Computed values

CsCrP2O8 (C2/m) by r2SCAN+U -> field gradient Vzz (Cs) -4.36 ×10²¹ V/m², field gradient's asymmetry (Cs) 0.79, quadrupole coupling size (Cs) 0.361 MHz, highest NQR line (Cs) 0.072 MHz, field gradient Vzz (Cr) -4.94 ×10²¹ V/m², field gradient's asymmetry (Cr) 0.63
AuCuTa2 (P4mm) by r2SCAN -> nearest neighbours (Cu–Au) 2.72 Å, nearest neighbours (Ta–Cu) 2.74 Å, nearest neighbours (Ta–Ta) 2.84 Å
AgSb4Se7 (P-3m1) by r2SCAN+rVV10 -> mean Bader basin volume (Ag) 18.4 Å³, mean Bader basin volume (Sb) 21.9 Å³, mean Bader basin volume (Se) 29.1 Å³
C26H18F8N4O8 (P-1) by r2SCAN+rVV10 -> distance to the next valence band 0.13 eV
SnZnCa2 (P2_1/m) by r2SCAN -> interband onset 0.30 eV, plasmonic quality −ε1/ε2 at 633 nm 0.19, sunlight absorbed by an opaque piece 43 %, daylight through a 10 nm film 26 %, width of hyperbolic range 0.00 eV, mean interband ε2 from 800 to 2500 nm 24
C14H10ClN3Pt (C2/c) by r2SCAN+rVV10 -> mean Bader basin volume (Pt) 20.3 Å³, mean Bader basin volume (C) 10.4 Å³, mean Bader basin volume (N) 10.8 Å³, mean Bader basin volume (H) 6.6 Å³, mean Bader basin volume (Cl) 33.3 Å³
Ti20Si12C (P2/m) by r2SCAN -> volume 14.9 Å³/atom
SnMnAg2Te4 (I-42m) by HSE06 -> calculated band gap 0.77 eV